Simulation summary

An F atom (bonded to C; one of 6 alike) of intact adsorbed hexafluoroacetylacetone (enol) on bare Cu(100) surface (coverage 0.99 per nm²) was studied in PBEsol ΔSCF on r2SCAN+rVV10 geometries (remark: not checked against measurements), where its core-level F 1s binding-energy shift (relative to F bonded to C in gaseous Hhfac, a mean over 6 such atoms, after adding the adsorbate-free surface's work function) equals -2.60 eV.
An F atom (bonded to Si of the surface) of reacted ClF3 (split into ClF (with no bond to the surface), CH3F (with CH3 from the slab, with no bond to the surface) and F (on Si)) on amorphous SiO2 with 4.1 Si-CH3 per nm² (coverage 0.69 per nm²) was studied in r2SCAN ΔSCF on r2SCAN+rVV10 geometries (remark: not checked against measurements; one small patch, and a learned potential made the glass; other products may be lower), where its E$_{B}$(F 1s) minus mean E$_{B}$ of the 3 F bonded to Cl in gaseous ClF$_{3}$ equals -0.89 eV, its F 1s CLS, initial-state component, relative to F bonded to Cl in ClF$_{3}$(g), 3-atom mean equals -1.13 eV and its final-state relaxation contribution to the F 1s core-level binding-energy shift vs. gaseous ClF$_{3}$ (F bonded to Cl, mean over 3 such atoms) equals 0.24 eV.